With RPBE, we obtain for intergranular diffusion of N along the Σ5 (001) twist grain boundary of fcc Rh (remark: the same calculation in r2SCAN missed its lab check) a N interstitial migration barrier along [310] of 1.10 eV and a N interstitial migration barrier along [1̄30] of 0.94 eV.

Calculations on N diffusion along the Σ17 (410)[001] symmetric tilt grain boundary in fcc Cu with r²SCAN (remark: this method missed its lab check) yield a N interstitial migration barrier along [001] of 0.61 eV and a N interstitial migration barrier along [14̄0] of 1.49 eV.

With r²SCAN, we obtain for N diffusion along the Σ11 (332)[1-10] symmetric tilt grain boundary in bcc Mo (remark: this method missed its lab check) a N interstitial migration barrier along [11̄0] of 2.05 eV and a N interstitial migration barrier along [113̄] of 1.45 eV.